DFT results

DFT (r2SCAN) predicts that NaTaO2 [P63/mmc] has a formation energy of -2.44 eV/atom.